Simulation summary

Compound; Symmetry; Theory; Computed absorption onset energy minus bandgap [eV]; Absorption threshold for vertical transitions at α = 10 μm⁻¹ [eV]; Absorption coefficient at 589 nm from direct transitions [per μm]; Ideal solar cell efficiency for a 0.5 μm thick absorber with direct absorption only [%]
Ca2GaScSe5; #36; r2SCAN shifted to the HSE06 gap; 0.22; 3.27; 0.00; 12.1